First-principles data

Ta<sub>2</sub>O<sub>5</sub> (tantalum(V) oxide) in #65, tin-for-tantalum substitution, 25% Sn doping by LDA (remark: doubtful) -> net spin moment of the cell 0.337 μB, largest spin moment on one atom 0.035 μB
Rb2ScAgF6 in R-3, neutral Sc-on-Ag antisite, 40-atom cell by mTASK (remark: doubtful) -> net spin moment of the cell 0.000 μB
RuRhCoAl in #156, neutral aluminum on the ruthenium site, supercell size: 36 atoms by GGA-PBEsol (remark: doubtful) -> net spin moment of the cell 18.89 μB
TlP<sub>5</sub> (thallium pentaphosphide) in #26, silicon-for-phosphorus substitution (site 4 of 8), substitution level 1/20 by LDA (remark: doubtful) -> net spin moment of the cell 0.333 μB, largest spin moment on one atom 0.063 μB
WMo<sub>3</sub>S<sub>2</sub>Se<sub>6</sub> in #25, iron-for-molybdenum substitution (site 2 of 3), substitution level 1/6 by HISS -> net spin moment of the cell 2 μB, largest spin moment on one atom 3.328 μB
MoTe<sub>2</sub> (molybdenum ditelluride), aluminum-for-molybdenum substitution in a sheet, substitution level 1/12 by HSE06 -> net spin moment of the cell 1 μB, largest spin moment on one atom 0.629 μB
AgSe<sub>2</sub>NbO<sub>7</sub> in #63, bismuth-for-selenium substitution, substitution level 1/8 by r2SCAN+rVV10 -> net spin moment of the cell 1 μB, largest spin moment on one atom 0.244 μB
Ag2CuTaTe4 in P-42m, Zn substituting for Cu, 1 in 4 by GGA-PBEsol (remark: doubtful) -> net spin moment of the cell 0.092 μB, largest spin moment on one atom 0.027 μB
V<sub>2</sub>CdBr<sub>6</sub>, neutral bromine vacancy (next to 3 V) in a sheet, supercell size: 27 atoms by GGA-PBEsol (remark: not the ground state) -> net spin moment of the cell 19 μB, largest spin moment on one atom 2.728 μB
CsLaPbF<sub>6</sub> in #143, neutral hydrogen interstitial, supercell size: 27 atoms by r²SCAN -> net spin moment of the cell 1 μB, largest spin moment on one atom 0.119 μB
orthorhombic zinc germanium nitride in #33, tungsten-for-germanium substitution, substitution level 1/8 by GGA-PBEsol -> net spin moment of the cell 1.926 μB, largest spin moment on one atom 0.780 μB
scheelite-type SrMoO4 in I41/a, Y substituting for Mo, 12.5% Y by r2SCAN+D3(BJ) -> net spin moment of the cell 3 μB, largest spin moment on one atom 0.631 μB
MnAgBr₃ in C2/m, mercury at the silver position (Hg_Ag), doped with 25% mercury by GGA-PBEsol -> net spin moment of the cell 19 μB, largest spin moment on one atom 4.474 μB
rhombohedral bismuth triselenide, titanium-for-bismuth substitution, substitution level 1/14 by r²SCAN -> net spin moment of the cell 0.991 μB, largest spin moment on one atom 0.873 μB
alpha-strontium metatantalate, silver-for-strontium substitution, substitution level 1/4 by GGA-PBEsol (remark: doubtful: the moment doesn't fit the electron count, so bands are partly filled on this k-mesh) -> net spin moment of the cell 0.833 μB, largest spin moment on one atom 0.327 μB
In<sub>2</sub>S<sub>3</sub> (indium sulphide) in #167, palladium-for-indium substitution, 6.25% Pd doping by PBEsol+SOC (remark: doubtful: the moment doesn't fit the electron count, so bands are partly filled on this k-mesh) -> net spin moment of the cell 0.747 μB, largest spin moment on one atom 0.271 μB, largest orbital moment on one atom, in size 0.033 μB
akimotoite (MgSiO3) in R-3, W substituting for Si, 1 in 8 by PBEsol+SOC -> net spin moment of the cell 1.938 μB, largest spin moment on one atom 1.403 μB, largest orbital moment on one atom, in size 0.643 μB
CsAlCl<sub>4</sub> (cesium aluminum chloride) in #62, neutral chlorine vacancy (site 1 of 3), supercell size: 24 atoms by r²SCAN -> net spin moment of the cell 1 μB, largest spin moment on one atom 0.221 μB
Zn<sub>8</sub>S<sub>3</sub>Se<sub>4</sub>Te in #6, antimony-for-sulfur substitution (site 1 of 3), substitution level 1/6 by r2SCAN+rVV10 (remark: doubtful: the moment doesn't fit the electron count, so bands are partly filled on this k-mesh) -> net spin moment of the cell 0.537 μB, largest spin moment on one atom 0.121 μB
Rb<sub>2</sub>NaHoF<sub>6</sub> in #87, cesium-for-rubidium substitution, substitution level 1/6 by r²SCAN -> net spin moment of the cell 12 μB, largest spin moment on one atom 3.889 μB
LaVO4 in P21/c, Ca substituting for La, 1 in 4 by GGA-PBEsol -> net spin moment of the cell 1 μB, largest spin moment on one atom 0.123 μB
CoCl<sub>3</sub> (cobalt trichloride), neutral cobalt vacancy in a sheet, supercell size: 32 atoms by LDA -> net spin moment of the cell 2.999 μB, largest spin moment on one atom 0.467 μB
Sc<sub>2</sub>BiSbTe<sub>6</sub> in #8, neutral scandium vacancy (site 1 of 2), supercell size: 30 atoms by rVV10 (remark: doubtful) -> net spin moment of the cell 0.315 μB, largest spin moment on one atom 0.064 μB
La2NiGeO6 in C2/m, neutral Ni-on-La antisite, 30-atom cell by r²SCAN (remark: not the ground state) -> net spin moment of the cell 7 μB, largest spin moment on one atom 1.663 μB